Calculated properties

Task: estimate the result of a mean-field microkinetic model on r²SCAN+rVV10//rev-vdW-DF2 (worse than guessing on published processes) for the Co(acac)3/SiCl4/H2 thermal ALD process for CoSi2 on CoSi2(110) with mixed Co/Si termination (doses: 10 Pa for 2 s then 100 Pa for 10 s then 100 Pa for 10 s, with 5 s purges, acac: acetylacetonate) (remark: this model missed its lab check; the model has no sink for the precursor's carbon, so any that stays limits growth; some by-products' volatility is assumed; saturation is unsure, as dense layers rebuild the surface; no growth of CoSi2, with solid SiO2 favoured; that may be false, as this functional puts deposition too far uphill; not yet steady).
Answer: net Co atom uptake per ALD cycle at 300 °C 0.0069 atoms/nm², net Si atom uptake per ALD cycle at 300 °C 0.014 atoms/nm², net Co atom uptake per ALD cycle at 400 °C 0.00 atoms/nm² and net Si atom uptake per ALD cycle at 400 °C 0.00 atoms/nm²

Q: What does a mean-field microkinetic model on r²SCAN+rVV10//rev-vdW-DF2 (worse than guessing on published processes) give for thermal-mode ALD Co on Co(0001) (precursor: Co(CH2CHCH2)(CO)3, co-reactant: CH3CH(CH3)OH) (doses: 10 Pa for 2 s then 100 Pa for 10 s, with 5 s purges) (remark: this model missed its lab check; the model has no sink for the precursor's carbon, so any that stays limits growth; saturation is unsure, as dense layers rebuild the surface; unlimited, CVD-like growth from an endless supply of gas, with solid C favoured)?
A: The net Co atom uptake per ALD cycle at 200 °C is 0.17 atoms/nm².